VFeCoBe (space group F-43m) was studied in r2SCAN meta-GGA, where its ΔE(VB1–VB2) equals 0.00 eV.

Within r²SCAN+rVV10, InSnSe (space group I4/mmm) is found to have an indium 5s occupation number per atom of 1.3, a mean energy of the filled indium 5s states measured from the Fermi level of -4.85 eV, an indium 5p occupation number per atom of 1.4, a tin 5s occupation number per atom of 1.5, a mean energy of the filled tin 5s states measured from the Fermi level of -7.13 eV and a tin 5p occupation number per atom of 2.4.